First-principles data

Compound, Symmetry, Case, Functional, Remark, Result
CuF6K2Na elpasolite, -, "substitutional O impurity at the F site (O_F), x_O = 16.7%", hybrid DFT (HSE06), doubtful, computed maximum gap around the Fermi energy 4.801 eV; total spin magnetic moment of the cell 1 μB; maximum spin magnetic moment on a single atom 1.078 μB
rhombohedral AlGa3In3P7, No. 160, "substitutional Zn impurity at the In site (Zn_In) (site 3 of 3), site fraction 1/9", DFT (r2SCAN), -, computed maximum gap around the Fermi energy 1.239 eV; computed HOMO-LUMO gap 0.000 eV